| Crystal | Space group | Method | Remark | Formation energy referenced to the P4/mmm phases of NiCuSn₄ and NiAuSn₄ [meV/atom] |
|---|---|---|---|---|
| Ni₂CuAuSn₈ | I4/mmm, no. 139 | OFR2 | doubtful: it includes the strain energy of another functional's geometry | 3.109 |